Simulation summary

tetragonal P42/nmc ZrO2 with Ca substituting 3.12% of the cation sites and charge-compensating vacancies on 1.56% of the O sites, clamped to the polar phase's (111) plane at -3% biaxial strain, in its own lowest orientation, one quasi-random Zr31CaO63 cell
functional: r²SCAN+rVV10
remark: the tetragonal cell is distorted, and is tetragonal only on average
mean Z* of Ca: 2.56 e
mean Z* of Zr: 5.26 e
mean Z* of O: -2.63 e

amorphous-phase In2O3, In atom (bonded to 5 O at 2.10 to 2.20 Å), defect-free, quenched sample 1
functional: HSE06 on r²SCAN geometries
remark: such values missed their lab check, which had only other elements; a learned potential made the glass
¹¹⁵In NMR quadrupolar coupling parameter C_Q: 177 MHz

Al in place of one Si atom 4.5 Å below the Si-terminated hexagonal MoSi2(10-11) surface
functional: rev-vdW-DF2
remark: this method missed its lab check on pure metals
Al_Si defect formation energy with chemical potentials from solid Al and solid Si: 0.07 eV

three-step thermal ALD of Ir on the Ir(111) surface with sequential Ir(CH2CHCH2)3, CH3CH2I and H2 exposures, doses: 10 Pa for 2 s then 100 Pa for 10 s then 100 Pa for 10 s, with 5 s purges
functional: a mean-field microkinetic model on rev-vdW-DF2 (worse than guessing on published processes)
remark: this model missed its lab check; the precursor already loosens a ligand as it lands; the model has no sink for the precursor's carbon, so any that stays limits growth; by-products leave only because the model's crowding weakens their binding; self-limited growth, with solid C favoured
net GPC (Ir, 100 °C): 0.31 atoms/nm²
net GPC (Ir, 200 °C): 0.96 atoms/nm²
net GPC (Ir, 300 °C): 1.1 atoms/nm²

fluorinated monoclinic HfO2(001), with 7.6 bridging F per nm², etch step HBr(g) → Br (on 1 Hf) + H (on 1 O) (HBr splitting its H-Br bond, starting over Hf and O), 1.06 nm² cell
functional: HSE06-D3(BJ)//r²SCAN+rVV10
remark: not checked against measurements; the surface is metastable, as it has a lower form
binding energy of the reactant on the surface before reaction (negative if bound): -0.60 eV
energy change from the separated reactants to the product: -1.51 eV

monoclinic B4C (boron carbide) [Cm, no. 8], interstitial Cl (Cl_i)
functional: DD-RSH-CAM
remark: this charge state isn't settled
distance between Cl and its nearest neighbor B in the +1 charge state: 1.64 Å
distance between Cl and its nearest neighbor B in the -2 charge state: 1.71 Å
distance between Cl and its nearest neighbor B in the -3 charge state: 1.67 Å

a regular Si-Si bond near the interface of SiO2 on Si(001) (model 2), 1.9 Å into the Si from interface 1, total charge 0, reaction: Si-Si + H2O → Si-OH + H-Si
functional: RPBE
remark: one path at one site in one model; not checked against measurements
forward activation energy: 1.67 eV
Ea,rev: 1.90 eV
reaction energy: -0.24 eV

amorphous-phase InGaZnO4, O atom (bonded to 1 In and 3 Zn at 1.92 to 2.24 Å), defect-free, quenched sample 1
functional: LAK on r²SCAN geometries
remark: such values missed their lab check; a learned potential made the glass
C_Q(¹⁷O): -1.70 MHz

amorphous SiO2 with 4.1 OH per nm², band of the bend of OH bonded to Si (mixed with the Si-O stretch of OH bonded to Si; umbrella of SiH3 bonded to O; the 2nd highest in wavenumber of 3 such; one mode per cell) at the reacting site after the step O-H* + SiH3(NiPr2) → O-SiH3* + HNiPr2, 1.5 nm² cell
functional: rev-vdW-DF2
remark: not checked against measurements; one small patch, and a learned potential made the glass; the product may have lower forms
IIR per cell (E ⊥ surface): 140 km/mol

adsorbed Mo4 cluster on the basal plane of monolayer 1T-SnS2, lowest heaped or upright form
functional: r²SCAN+rVV10
shortest intracluster Mo–Mo distance: 2.45 Å
shortest adsorbate–S(surface) distance: 2.25 Å
net Bader charge of the cluster: 2.77 e
cluster net spin magnetic moment from Hirshfeld analysis: 0.0 Bohr magnetons
adhesion energy of the cluster to the support, without cluster relaxation energy (positive = attractive): 10.07 eV

amorphous 1:1:2 indium-gallium-zinc oxide, Zn atom (bonded to 4 O at 1.94 to 2.09 Å), defect-free, quenched sample 2
functional: HSE06 on r²SCAN geometries
remark: such values missed their lab check; a learned potential made the glass
⁶⁷Zn quadrupolar coupling constant C_Q: 30.9 MHz

manganese at a Σ5 coincidence-site-lattice symmetric tilt boundary in fcc Cu, (210) plane and [001] tilt axis, substituting for Cu, 1.17 solute atoms per nm²
functional: LDA + Landauer transport
remark: the same calculation in r2SCAN missed its lab check on pure metals' clean boundaries; what a magnetic solute adds depends strongly on the functional; may not be converged
specific resistance for spin-up electrons: 0.297 fΩ m²
spin-down areal resistance: 0.486 fΩ m²

surface dissociation step CHOH* + * → HCO* + H* on Co/Si-terminated CoSi(100)
functional: optB88-vdW//rev-vdW-DF2
remark: not checked against measurements
ΔrE for separately adsorbed species: -0.45 eV

the gas-phase reaction CH3CH2CCH → CH3CHCCH + H
functional: RPBE//PBE0-D3(BJ)
remark: not checked against measurements
ΔHr(T = 298 K): 330.2 kJ mol⁻¹

single Ag atom on freestanding 1H-phase WSe2 monolayer with both Se atoms removed from each of two neighbouring columns
functional: RPBE on r²SCAN+rVV10 geometries
remark: not checked against measurements
permeation barrier across the sheet, referenced to the landing site: 2.47 eV

orthorhombic YPd [Cmcm, no. 63], r2SCAN structure, axes a < c < b
functional: LAK
Fermi velocity averaged over the Fermi surface: 5.75 ×10⁵ m/s